Within hybrid DFT (HSE06), Bi3AlO6 (R3) is found to have a calculated direct band gap of 3.30 eV.

poly(dicarbon monofluoride) (P-3m1) was studied in hybrid DFT (HSE06), where its calculated direct band gap equals 5.55 eV.

Within hybrid DFT (HSE06), MnZrO3 (R3c) is found to have a calculated direct band gap of 4.55 eV.

Within hybrid DFT (HSE06), CsCuZn2Se3 (P2221) is found to have a calculated direct band gap of 2.84 eV.

Within DFT-PBE, NiSO4 (Cmcm) is found to have a calculated direct band gap of 1.39 eV.

Within hybrid DFT (HSE06), In2AlHTe4 (Cm) is found to have a calculated direct band gap of 1.56 eV.

Within DFT (r2SCAN), LiMnAs (P4222) is found to have a calculated direct band gap of 1.14 eV.

kuznetsovite (Hg3(AsO4)Cl) was studied in hybrid DFT (HSE06), where its calculated direct band gap equals 3.46 eV.